We ran PET-OMat-S (machine-learned potential) on the Zr-Mn-Pd compound ZrMn₂Pd₉ (space group P4/mmm, tetragonal) and found that its elastic stiffness coefficient c44 is 86.84 GPa, its Poisson's ratio (Hill) is 0.319, its polycrystalline longitudinal sound velocity is 4.649 km s⁻¹, its transverse sound velocity vt of the polycrystalline aggregate is 2.398 km s⁻¹ and its θD from the mean sound velocity is 320.5 K.
We ran PET-OMat-S (machine-learned potential) on MgIn₄Sb₄S (space group R3m, rhombohedral) and found that its elastic stiffness coefficient c44 is 13.48 GPa, its Poisson's ratio (Hill) is 0.314, its polycrystalline longitudinal sound velocity is 3.482 km s⁻¹, its transverse sound velocity vt of the polycrystalline aggregate is 1.814 km s⁻¹ and its θD from the mean sound velocity is 186.3 K.
We ran PET-OMat-S (machine-learned potential) on Y3PdAg2 (space group P4/mmm) and found that its elastic stiffness coefficient c44 is 29.35 GPa, its Poisson's ratio (Hill) is 0.366, its polycrystalline longitudinal sound velocity is 3.702 km s⁻¹, its transverse sound velocity vt of the polycrystalline aggregate is 1.701 km s⁻¹ and its θD from the mean sound velocity is 199.7 K.
When the Pd-Pt compound Pd₅Pt (space group P6̄2m, hexagonal) (keeping the Pd₅Ni lattice) is calculated with EAM (force field), the elastic stiffness coefficient c44 is 48.65 GPa, the Poisson's ratio (Hill) is 0.378, the polycrystalline longitudinal sound velocity is 4.829 km s⁻¹, the transverse sound velocity vt of the polycrystalline aggregate is 2.139 km s⁻¹ and the θD from the mean sound velocity is 295.8 K.
When Lu₂CN₂O₂ (space group P6₃/mmc, hexagonal) is calculated with MACE-MPA-0 (machine-learned potential) (remark: doubtful: the cell is unstable against strain in DFT), the elastic stiffness coefficient c44 is 41.82 GPa and the Poisson's ratio (Hill) is 0.341.
When Ga₄NPAs₂ (space group P4̄m2, tetragonal) is calculated with GFN1-xTB (tight binding), the elastic stiffness coefficient c44 is 39.83 GPa, the Poisson's ratio (Hill) is 0.286, the HV (empirical estimate) is 5.065 GPa, the polycrystalline longitudinal sound velocity is 4.816 km s⁻¹, the transverse sound velocity vt of the polycrystalline aggregate is 2.637 km s⁻¹ and the θD from the mean sound velocity is 320.5 K.
When Fe5Al2 (space group R-3m) is calculated with EAM (force field), the elastic stiffness coefficient c44 is 61.51 GPa, the Poisson's ratio (Hill) is 0.289, the polycrystalline longitudinal sound velocity is 6.136 km s⁻¹, the transverse sound velocity vt of the polycrystalline aggregate is 3.344 km s⁻¹ and the θD from the mean sound velocity is 477.0 K.
We ran DFT-LDA on Cs3PoF (space group Pm-3m) and found that its elastic stiffness coefficient c44 is 11.22 GPa, its Poisson's ratio (Hill) is 0.286, its polycrystalline longitudinal sound velocity is 2.754 km s⁻¹, its transverse sound velocity vt of the polycrystalline aggregate is 1.508 km s⁻¹ and its θD from the mean sound velocity is 151.9 K.
When the cadmium mercury sulfide CdHg₃S₄ (space group R3m, rhombohedral) is calculated with DFT (PBEsol), the elastic stiffness coefficient c44 is 13.90 GPa, the Poisson's ratio (Hill) is 0.378, the polycrystalline longitudinal sound velocity is 3.449 km s⁻¹, the transverse sound velocity vt of the polycrystalline aggregate is 1.528 km s⁻¹ and the θD from the mean sound velocity is 174.8 K.
We ran r2SCAN meta-GGA on the La-Sc-Pt compound La₃ScPt₄ (space group P4/mmm, tetragonal) and found that its elastic stiffness coefficient c44 is 14.51 GPa, its Poisson's ratio (Hill) is 0.403, its polycrystalline longitudinal sound velocity is 3.383 km s⁻¹, its transverse sound velocity vt of the polycrystalline aggregate is 1.363 km s⁻¹ and its θD from the mean sound velocity is 162.6 K.
When Cd₄Hg₂S₅Se (space group P3m1, trigonal) is calculated with PET-OMat-S (machine-learned potential), the elastic stiffness coefficient c44 is 14.71 GPa, the Poisson's ratio (Hill) is 0.352, the polycrystalline longitudinal sound velocity is 3.606 km s⁻¹, the transverse sound velocity vt of the polycrystalline aggregate is 1.723 km s⁻¹ and the θD from the mean sound velocity is 192.2 K.
When the Ti-W-Al compound Ti₅W₄Al (space group P4/mmm, tetragonal) is calculated with SevenNet-l3i5 (machine-learned potential), the elastic stiffness coefficient c44 is 52.10 GPa, the Poisson's ratio (Hill) is 0.378, the polycrystalline longitudinal sound velocity is 4.728 km s⁻¹, the transverse sound velocity vt of the polycrystalline aggregate is 2.091 km s⁻¹ and the θD from the mean sound velocity is 278.7 K.
We ran PET-MAD-S 1.6 (machine-learned potential) on FrKNaSb (space group P-3m1) and found that its elastic stiffness coefficient c44 is 7.67 GPa, its Poisson's ratio (Hill) is 0.166, its polycrystalline longitudinal sound velocity is 2.470 km s⁻¹, its transverse sound velocity vt of the polycrystalline aggregate is 1.563 km s⁻¹ and its θD from the mean sound velocity is 145.1 K.
When YbLa₂O₄I (space group P4/mmm, tetragonal) is calculated with r2SCAN meta-GGA, the elastic stiffness coefficient c44 is 14.35 GPa, the Poisson's ratio (Hill) is 0.286, the polycrystalline longitudinal sound velocity is 3.716 km s⁻¹, the transverse sound velocity vt of the polycrystalline aggregate is 2.036 km s⁻¹ and the θD from the mean sound velocity is 249.5 K.
When Al₅AsSb₄ (space group I4̄, tetragonal) is calculated with SevenNet-0+D3(BJ) (machine-learned potential), the elastic stiffness coefficient c44 is 23.36 GPa, the Poisson's ratio (Hill) is 0.354, the HV (empirical estimate) is 2.791 GPa, the polycrystalline longitudinal sound velocity is 4.421 km s⁻¹, the transverse sound velocity vt of the polycrystalline aggregate is 2.101 km s⁻¹ and the θD from the mean sound velocity is 232.8 K.
We ran DFT-LDA on the lead mercury sulfide PbHg₃S₄ (space group P4̄3m, cubic) and found that its elastic stiffness coefficient c44 is 5.36 GPa, its Poisson's ratio (Hill) is 0.458, its polycrystalline longitudinal sound velocity is 3.108 km s⁻¹, its transverse sound velocity vt of the polycrystalline aggregate is 0.870 km s⁻¹ and its θD from the mean sound velocity is 98.52 K.
We ran SevenNet-l3i5 (machine-learned potential) on CsPdO6I (space group P312) and found that its elastic stiffness coefficient c44 is 8.49 GPa, its Poisson's ratio (Hill) is 0.319, its polycrystalline longitudinal sound velocity is 3.646 km s⁻¹, its transverse sound velocity vt of the polycrystalline aggregate is 1.879 km s⁻¹ and its θD from the mean sound velocity is 237.1 K.
We ran MACE-MPA-0+D3(BJ) (machine-learned potential) on the indium gallium telluride InGaTe₂ (space group P3m1, trigonal) and found that its elastic stiffness coefficient c44 is 11.01 GPa and its Poisson's ratio (Hill) is 0.238.
When Sb₄Se₃ (space group R3̄m, rhombohedral) is calculated with PET-OMAD-S+D3(BJ) (machine-learned potential), the elastic stiffness coefficient c44 is 39.74 GPa and the Poisson's ratio (Hill) is 0.326.
We ran PET-OMat-S (machine-learned potential) on Ti₂MnRh₂AuGa₂ (space group P4̄m2, tetragonal) (keeping the Ti₂MnRh₂CuGa₂ lattice) and found that its elastic stiffness coefficient c44 is 112.7 GPa, its Poisson's ratio (Hill) is 0.366, its polycrystalline longitudinal sound velocity is 5.480 km s⁻¹, its transverse sound velocity vt of the polycrystalline aggregate is 2.517 km s⁻¹ and its θD from the mean sound velocity is 352.2 K.
We ran DFT (PBEsol) on In₂Ga₂PSb₃ (space group P4̄m2, tetragonal) (keeping the In₂Al₂PSb₃ lattice) and found that its elastic stiffness coefficient c44 is 34.60 GPa, its Poisson's ratio (Hill) is 0.267, its polycrystalline longitudinal sound velocity is 3.988 km s⁻¹, its transverse sound velocity vt of the polycrystalline aggregate is 2.249 km s⁻¹ and its θD from the mean sound velocity is 241.0 K.
When the silver mercury gallium telluride AgHg₂GaTe₄ (space group I4̄2m, tetragonal) is calculated with PET-OMat-S (machine-learned potential), the elastic stiffness coefficient c44 is 20.87 GPa, the Poisson's ratio (Hill) is 0.317, the polycrystalline longitudinal sound velocity is 2.889 km s⁻¹, the transverse sound velocity vt of the polycrystalline aggregate is 1.495 km s⁻¹ and the θD from the mean sound velocity is 153.4 K.
We ran PET-OMat-S (machine-learned potential) on the Hf-Ru-Al compound Hf₃Ru₄Al (space group R3̄m, rhombohedral) and found that its elastic stiffness coefficient c44 is 101.8 GPa, its Poisson's ratio (Hill) is 0.294, its polycrystalline longitudinal sound velocity is 5.083 km s⁻¹, its transverse sound velocity vt of the polycrystalline aggregate is 2.745 km s⁻¹ and its θD from the mean sound velocity is 360.6 K.
When the magnesium zirconium nitride MgZr₄N₅ (space group I4/m, tetragonal) is calculated with PET-OMat-S (machine-learned potential), the elastic stiffness coefficient c44 is 138.4 GPa, the Poisson's ratio (Hill) is 0.221, the polycrystalline longitudinal sound velocity is 8.100 km s⁻¹, the transverse sound velocity vt of the polycrystalline aggregate is 4.846 km s⁻¹ and the θD from the mean sound velocity is 700.5 K.
When the Pt-Rh-Co compound Pt₃RhCo₆ (space group P3m1, trigonal) is calculated with MACE-MPA-0 (machine-learned potential), the elastic stiffness coefficient c44 is 71.10 GPa, the Poisson's ratio (Hill) is 0.314, the polycrystalline longitudinal sound velocity is 5.139 km s⁻¹, the transverse sound velocity vt of the polycrystalline aggregate is 2.676 km s⁻¹ and the θD from the mean sound velocity is 378.3 K.
When TiPtS₂Se₂ (space group P3̄m1, trigonal) (keeping the TiSnS₂Se₂ lattice) is calculated with rev-vdW-DF2, the elastic stiffness coefficient c44 is 6.26 GPa and the Poisson's ratio (Hill) is 0.177.
When ZnGeO₃ (zinc metagermanate) (space group R32, rhombohedral) is calculated with rigid-ion Morse (force field), the elastic stiffness coefficient c44 is 84.53 GPa, the Poisson's ratio (Hill) is 0.293, the polycrystalline longitudinal sound velocity is 7.118 km s⁻¹, the transverse sound velocity vt of the polycrystalline aggregate is 3.848 km s⁻¹ and the θD from the mean sound velocity is 601.2 K.
We ran PET-OMat-S (machine-learned potential) on Mn3VRh4 (space group Im-3m) and found that its elastic stiffness coefficient c44 is 86.24 GPa, its Poisson's ratio (Hill) is 0.352, its polycrystalline longitudinal sound velocity is 4.763 km s⁻¹, its transverse sound velocity vt of the polycrystalline aggregate is 2.278 km s⁻¹ and its θD from the mean sound velocity is 316.6 K.
We ran BEEF-vdW on the palladium copper germanide Pd₂CuGe (space group Fm3̄m, cubic) and found that its elastic stiffness coefficient c44 is 53.41 GPa and its Poisson's ratio (Hill) is 0.435.
We ran MACE-MPA-0 (machine-learned potential) on Ta3ZrW2C3 (space group P3m1) (remark: doubtful: the cell is unstable against strain in DFT) and found that its elastic stiffness coefficient c44 is 57.83 GPa, its Poisson's ratio (Hill) is 0.342, its polycrystalline longitudinal sound velocity is 5.144 km s⁻¹, its transverse sound velocity vt of the polycrystalline aggregate is 2.524 km s⁻¹ and its θD from the mean sound velocity is 352.6 K.
When the lanthanum chromium aluminum oxide La₂CrAlO₆ (space group P4/mmm, tetragonal) (keeping the Ac₂CrAlO₆ lattice) is calculated with HSE06 hybrid DFT, the elastic stiffness coefficient c44 is 116.9 GPa, the maximum local spin moment is 2.531 μB, the Poisson's ratio (Hill) is 0.219, the polycrystalline longitudinal sound velocity is 7.075 km s⁻¹, the transverse sound velocity vt of the polycrystalline aggregate is 4.245 km s⁻¹ and the θD from the mean sound velocity is 614.9 K.
When SiGe (space group P6₃mc, hexagonal) is calculated with MACE-MPA-0 (machine-learned potential), the elastic stiffness coefficient c44 is 39.23 GPa, the Poisson's ratio (Hill) is 0.257, the HV (empirical estimate) is 6.630 GPa, the polycrystalline longitudinal sound velocity is 5.908 km s⁻¹, the transverse sound velocity vt of the polycrystalline aggregate is 3.381 km s⁻¹ and the θD from the mean sound velocity is 400.5 K.